DFT-HSE06 run on ordered RuPSe₀.₅S₀.₅ (space group No. 4) finished: energy relative to the P-1 order with 36% unlike pairs = 3.098 meV/atom